{"formula": "P/N co-substituted rutile TiO2 (2 Ti-site P and 2 O-site N per 8 f.u.)", "case": "lowest arrangement found, stress-free, space group C2, the ideal rutile cell's axes a ≤ b, single domain at 0 K and fixed strain", "xc": "r2SCAN+rVV10 with PBEsol's Born charges and ε∞", "remark": "this method missed its lab check; the rutile cell is partly reconstructed; the cell is polar, so this may be a frozen ferroelectric's response; undoped rutile TiO2 comes out much too soft", "permittivity between fields of ±1 MV/cm (along c)": 50.4, "polarization induced by 1 MV/cm (along c) [μC/cm²]": 4.37, "energy density stored at 1 MV/cm (along c) [J/cm³]": 2.17}
{"formula": "RuSi (ruthenium monosilicide)", "sg": "#221", "case": "(112) APB, with a shift of 1/2[11-1], after sliding sideways from the ideal structure", "xc": "PBEsol on r2SCAN geometries", "remark": "the same calculation in r2SCAN missed its lab check", "fault energy [mJ/m²]": 1006}
{"formula": "a-Si3N4 surface bearing 4.3 NH2 groups and 4.3 NH groups per nm²", "case": "reaction SiMe3(NHSiMe3) → hmds* + H* (by N-H scission, opening one of the surface's Si-N bonds; SiMe3(NHSiMe3) = hexamethyldisilazane), 1.16 nm² cell, gas at 10 Pa", "xc": "transition-state theory on HSE06-D3(BJ)//r2SCAN+rVV10", "remark": "r2SCAN+rVV10 missed its lab check on sticking probabilities; its edge-sharing tetrahedra may be unusually reactive; one patch of a glass that a learned potential made; the saddle covers only part of the step; the slab has a lower form; with estimated vibrations", "log10 of the rate constant of the reaction from the adsorbed state in s⁻¹ (250 °C)": -9.6}
{"formula": "gaseous TaOI", "case": "name: iodooxotantalum", "xc": "PBE0-D3(BJ)//ωB97X-D3(BJ)", "remark": "the singlet is spin-contaminated, so the true gap may differ much; a ground state's spin is unsure", "electronic energy of the singlet relative to the triplet [eV]": 0.11}
{"formula": "wz-ZnO:Li,B with 8.33% Li and 8.33% B as percentages of all cation sites", "case": "stress-free, one quasi-random Zn40Li4B4O48 cell", "xc": "r²SCAN", "remark": "not checked against measurements", "longitudinal sound speed along c at open circuit [km/s]": 6.34}
{"formula": "a-InGaZnO4 (cooling rate 3 K/ps)", "case": "Zn atom (bonded to 4 O; 3.73 Å from the defect) at an O vacancy holding one H (charge +1; as H on metal; the missing O was bonded to 2 Ga and 1 Zn; nearest metals Ga at 1.8 Å, Ga at 2.0 Å, Zn at 2.7 Å, Zn at 2.9 Å and Zn at 3.2 Å)", "xc": "r²SCAN", "remark": "not checked against measurements; a learned potential made the glass; without the cell's charged background, about 0.2 eV higher per unit of positive charge; with the core hole its sign may differ", "initial-state Zn 1s binding-energy shift (relative to its element's mean in the defect-free film) [eV]": 0.03, "initial-state Zn 1s binding-energy shift (relative to the same atom without the defect) [eV]": -0.05}
{"formula": "GaP (gallium monophosphide)", "case": "hydrogen interstitial (H_i), charge 0, spin 1/2, about C3v symmetry, nucleus: Ga with 4 P at 2.35 to 2.38 Å and 1 H at 2.53 Å, 3.9 Å from the atom with the most spin, mean of 3 alike", "xc": "r2SCAN on HSE06 geometries", "remark": "this charge is never the stable one", "net spin on the atom (in its Voronoi cell) [electrons]": 0.033}
{"formula": "Pca2_1 Hf0.5Zr0.5O2:Ge with 6.25% Ge on the cation sublattice and 3.12% uncompensated O vacancies on the O sublattice", "case": "stress-free, one quasi-random Hf15Zr15Ge2O62 cell, single domain, axis 1 the long one and 3 along the polarization as counted from fluorite", "xc": "r2SCAN+rVV10", "remark": "not checked against measurements; functionals disagree widely", "piezoelectric constant e33 [C/m²]": -2.07}
{"formula": "Al-doped wurtzite Ga0.75Sc0.25N with Al on 50% of cation sites", "case": "stress-free, one quasi-random Al24Sc12Ga12N48 cell", "xc": "r2SCAN+rVV10", "mean Bader charge of Al [e]": 2.50, "mean Bader charge of Ga [e]": 1.64, "mean Bader charge of Sc [e]": 1.89, "mean Bader charge of N [e]": -2.13}
{"formula": "Ti2CN", "sg": "I41/amd", "case": "Co migration by the vacancy mechanism, an ordered alloy, on Ti's site, paired with a vacancy of Ti", "xc": "RPBE on r2SCAN geometries", "remark": "the same calculation in r2SCAN missed its lab check", "activation energy of diffusion at a fixed vacancy concentration [eV]": 3.20}
{"formula": "amorphous phase of In-Ga-Zn-O with 5:1:6 cation stoichiometry", "case": "Zn atom (neighbours O at 1.93, 1.94 and 2.05 Å; H at 1.66 Å; nearest metal Zn at 2.92 Å; 1.66 Å from the defect) at interstitial H (charge -1; as H on metal; nearest metals Zn at 1.7 Å, In at 2.0 Å, In at 2.6 Å, Zn at 3.0 Å and Ga at 3.1 Å)", "xc": "LAK on r2SCAN geometries", "remark": "such values missed their lab check; a learned potential made the glass; usually not the lowest form at this charge", "quadrupole coupling C_Q of ⁶⁷Zn [MHz]": 9.2, "field-gradient asymmetry η": 0.52}
{"formula": "elementary step C2H2* → CHC* + H* at the Al/Ni-terminated (110) surface of NiAl", "xc": "harmonic transition-state theory on r2SCAN+rVV10//rev-vdW-DF2", "remark": "the same calculation in rev-vdW-DF2 missed its lab check on barriers", "log10 of the forward rate constant in s⁻¹ (200 °C)": -1.0, "log10 of the forward rate constant in s⁻¹ (300 °C)": 1.5, "log10 of the forward rate constant in s⁻¹ (400 °C)": 3.3, "log10 of the backward rate constant in s⁻¹ (300 °C, per site at unit coverages)": 3.3, "log10 of the reaction probability per collision from the gas (300 °C)": 0.0}
{"formula": "GaAs (gallium monoarsenide)", "case": "arsenic self-interstitial (As_i), charge 0, spin 1/2, about Cs symmetry, nucleus: As with 3 Ga at 2.35 to 2.73 Å and 1 As at 2.38 Å, part of the defect and with the most spin", "xc": "DD-PBE0 on HSE06 geometries", "remark": "the isotropic part lacks core polarization", "isotropic ⁷⁵As hyperfine coupling a [MHz]": -48.4, "axial ⁷⁵As hyperfine coupling b (A∥ = a + 2b) [MHz]": 132}
{"formula": "the reaction CH3O* + NH3* → CH3OH* + NH2* on N-terminated ε-TaN(10-11)", "xc": "RPBE//rev-vdW-DF2", "remark": "not checked against measurements", "reaction energy (each species adsorbed separately) [eV]": 0.49}
{"formula": "Si (elemental silicon)", "case": "substitutional niobium dopant (Nb_Si), charge 0, spin 1/2, about D2d symmetry, nucleus: Si with 4 Si at 2.34 to 2.36 Å, 3.88 Å from the atom with the most spin, mean of 8 alike", "xc": "PBEsol on HSE06 geometries", "net spin on the atom (in its Voronoi cell) [electrons]": 0.012}
{"formula": "an O vacancy near the interface of amorphous Al2O3 on amorphous InGaZn4O7", "case": "0.7 Å into the amorphous Al2O3 from interface 1, at a site bonded to 2 Al + 1 Zn", "xc": "r²SCAN", "remark": "one site in one model; one charge is only metastable; includes a wider rearrangement of the stack; not converged with the cell's size; a lower structure may be missing; the same calculation in HSE06 missed its lab check", "transition level above valence band of amorphous InGaZn4O7 (+2/+1) [eV]": 2.95, "transition level above valence band of amorphous InGaZn4O7 (+2/0) [eV]": 2.26}
{"formula": "gas-phase reaction Sc(OEt)3 + NH3 → Sc(NH2)(OEt)2 + EtOH", "xc": "transition-state theory on ωB97M(2)//PBE0-D3(BJ)", "remark": "not checked against measurements; the saddle lies below the separated products; the reactants first form a complex; the barrier from the reactants' complex may be much higher", "log10 of the rate per molecule in s⁻¹ under 100 Pa of the co-reactant (200 °C)": -1.6, "log10 of the rate per molecule in s⁻¹ under 100 Pa of the co-reactant (300 °C)": 0.0, "log10 of the rate per molecule in s⁻¹ under 100 Pa of the co-reactant (400 °C)": 1.0}
{"formula": "MgCp2 adsorbed on bare CoSi2(111), ending in a Si-Co-Si trilayer", "case": "coverage 0.91 per nm², intact", "xc": "r2SCAN+rVV10", "remark": "not checked against measurements; partly dissociated, with a bond stretched by over 18%", "adsorption energy (negative if bound) [eV]": -1.40}
{"formula": "amorphous phase of In-Ga-Zn-O with 1:1:4 cation stoichiometry", "case": "O atom (bonded to 3 In and 1 Zn; 3.19 Å from the defect) at an O vacancy holding one H (charge +1; as H on metal; the missing O was bonded to 1 In and 2 Zn; nearest metals Zn at 1.8 Å, In at 2.0 Å, Zn at 3.0 Å, Zn at 3.1 Å and Ga at 3.1 Å)", "xc": "HSE06 on r2SCAN geometries", "remark": "such values missed their lab check; a learned potential made the glass", "quadrupole coupling C_Q of ¹⁷O [MHz]": 1.50}
{"formula": "elementary step HCOOH* + * → COOH* + H* on W(110)", "xc": "rev-vdW-DF2", "remark": "not checked against measurements", "reaction energy (each species adsorbed separately) [eV]": -0.42}
{"formula": "monoclinic HfO2(-111) hydroxylated to 2.3 bridged and 2.3 terminal OH groups/nm²", "case": "surface Hf atom (bonded to 6 O, and to N of the adsorbate; 1.5 Å below the adsorbate-free surface's top heavy atom) beside intact adsorbed SiMe3(NHSiMe3), coverage 0.76 per nm²", "xc": "PBEsol ΔSCF on r2SCAN+rVV10 geometries", "remark": "its lab check passed, but had no case like this; less sure for a transition metal in a compound", "core-level Hf 4f7/2 binding-energy shift (relative to the substrate's own line) [eV]": 0.12}
{"formula": "amorphous phase of In-Ga-Zn-O with 2:1:2 cation stoichiometry", "case": "Zn atom (with a share of the trapped electrons; neighbours O at 1.97, 2.02 and 2.19 Å; nearest metal Ga at 2.55 Å; 1.58 Å from the defect) at an O vacancy (charge 0; the missing O was bonded to 1 In, 1 Ga and 1 Zn; nearest metals Ga at 1.5 Å, Zn at 1.6 Å, In at 2.2 Å, Zn at 3.3 Å and Zn at 3.4 Å)", "xc": "LAK on r2SCAN geometries", "remark": "such values missed their lab check; a learned potential made the glass", "quadrupole coupling C_Q of ⁶⁷Zn [MHz]": 20.7, "field-gradient asymmetry η": 0.56}
{"formula": "reaction Rh(CH3C(O)CHC(CH2)O)(acac)* → Rh(acac)* + CH3C(O)CHC(CH2)O* on Si-terminated MnP-type RhSi(011) (axes b < a < c)", "case": "acac: acetylacetonate", "xc": "harmonic transition-state theory on RPBE//rev-vdW-DF2", "remark": "the surface itself rearranges; the saddle is mainly another motion than the bond's breaking", "log10 of the forward rate constant in s⁻¹ (200 °C)": 9.9, "log10 of the forward rate constant in s⁻¹ (300 °C)": 10.3, "log10 of the forward rate constant in s⁻¹ (400 °C)": 10.5, "log10 of the backward rate constant in s⁻¹ (300 °C, per site at unit coverages)": 2.8}
{"formula": "isolated Sc⁰–Mo⁰ atom pair", "case": "lowest electronic state found, classical scattering by the repulsive part of the potential, by centre-of-mass energy", "xc": "scalar-relativistic ωB97M-V", "remark": "not checked against measurements", "momentum-transfer cross section (at 100 eV) [Å²]": 3.80, "momentum-transfer cross section (at 300 eV) [Å²]": 2.40, "momentum-transfer cross section (at 1000 eV) [Å²]": 1.32, "momentum-transfer cross section (at 3000 eV) [Å²]": 0.652}
{"formula": "amorphous phase of In-Ga-Zn-O with 2:3:1 cation stoichiometry", "case": "O atom (bonded to 3 In and 1 Ga at 1.90 to 2.62 Å), defect-free, quenched sample 2", "xc": "LAK on r2SCAN geometries", "remark": "such values missed their lab check; a learned potential made the glass", "quadrupole coupling C_Q of ¹⁷O [MHz]": 4.02}
{"formula": "(001)-oriented silicon with a chemisorbed hydrogen adlayer (2×1 reconstruction)", "case": "reaction GaCH3(g) + H* → GaH(CH3)* (insertion in a surface bond) at a surface Ge atom next to Si, 2.36 nm² cell", "xc": "RPBE//r2SCAN+rVV10", "remark": "not checked against measurements", "adsorption energy before reaction (negative if bound) [eV]": -0.03, "reaction energy (from the separated reactants to the product) [eV]": -0.77}
{"formula": "oxidative attack by aqueous H2O2 on the Ge–H bond of the Ge model cluster GeH(GeH3)(OH)-H", "case": "3 further explicit waters, etchant at 1 mol/L, one-step oxidation", "xc": "ωB97M-V/SMD//B3LYP-D4", "remark": "this method missed its lab check", "electronic energy of the reactant complex relative to the separated reactants [kJ/mol]": -36.3, "electronic energy of the product complex relative to the separated reactants [kJ/mol]": -424.3}
{"formula": "H-covered Si0.75Ge0.25(001)-(2×1) under −1.0% epitaxial strain, commensurate with Si", "case": "reaction H* + H* → H2(g) (recombinative desorption) at the two atoms of one dimer (Si-H and Si-H), 2.36 nm² cell", "xc": "HSE06-D3(BJ)//r2SCAN+rVV10", "remark": "not checked against measurements; one random arrangement of the alloy", "reaction energy (to the separated products) [eV]": 2.16, "reaction energy (to the adsorbed products, before desorption) [eV]": 2.08, "desorption energy of the gaseous product [eV]": 0.08}
{"formula": "elementary step CH3C(C)CC(CH2)CH2* + * → CH3C(C)CC(CH)CH2* + H* on Ru(10-15)", "xc": "harmonic transition-state theory on RPBE//rev-vdW-DF2", "log10 of the forward rate constant in s⁻¹ (200 °C)": 7.1, "log10 of the forward rate constant in s⁻¹ (300 °C)": 8.1, "log10 of the forward rate constant in s⁻¹ (400 °C)": 8.9, "log10 of the backward rate constant in s⁻¹ (300 °C, per site at unit coverages)": 7.0}
{"formula": "CO⁺ formation by elimination of neutral Pd(CO) from gas-phase Pd(CO)2⁺", "xc": "ωB97M-V//ωB97X-D3(BJ)", "remark": "not checked against measurements", "dissociation energy at 0 K [eV]": 7.27}
{"formula": "amorphous phase of In-Ga-Zn-O with 1:2:1 cation stoichiometry", "case": "Zn atom (with a share of the trapped electrons; neighbours O at 1.97, 2.02 and 2.22 Å; nearest metal Ga at 2.44 Å; 2.02 Å from the defect) at an O vacancy holding one H (charge -1; as H on metal; the missing O was bonded to 3 Ga; nearest metals Ga at 1.4 Å, Zn at 2.0 Å, Ga at 2.3 Å, Zn at 3.0 Å and Ga at 3.2 Å)", "xc": "r²SCAN", "remark": "a learned potential made the glass; metals trap two of the electrons, and in HSE06 such forms are almost never as stable as charge +1", "gain of s electrons in the atom's sphere (relative to the same atom without the defect)": 0.10}
{"formula": "gas-phase dissociative ionization e⁻ + ZrEtCl2 → ZrCl2 + C2H5⁺ + 2 e⁻", "xc": "B2GP-PLYP-D3(BJ)//ωB97X-D3(BJ)", "remark": "not checked against measurements", "thermochemical threshold energy at 0 K [eV]": 11.07}